compound & space group & functional & Drude plasma frequency [eV] & rms band velocity at the Fermi level [×10⁵ m/s] & resistivity–mean free path product (ρλ) [×10⁻¹⁶ Ω m²] & smallest intraband plasma frequency [eV] & maximum plasma energy ħω_p [eV] & best-axis ρλ [×10⁻¹⁶ Ω m²] \\
\hline
rhombohedral Ti$_{2}$Se$_{3}$ & R-3 & r2SCAN meta-GGA & 1.54 & 1.88 & 42.3 & 0.83 & 1.80 & 32.4 \\
tetragonal AuYSb$_{2}$ & P4/nmm & r2SCAN meta-GGA & 4.78 & 8.05 & 20.1 & 2.73 & 5.53 & 16.2 \\
hexagonal Sn$_{2}$In$_{3}$PtBa$_{3}$ & P-62m & r2SCAN meta-GGA & 2.73 & 3.99 & 29.0 & 2.46 & 2.85 & 25.8 \\
LaNiGa2 & Cmmm & r2SCAN meta-GGA & 3.93 & 4.28 & 14.3 & 1.96 & 4.69 & 9.81 \\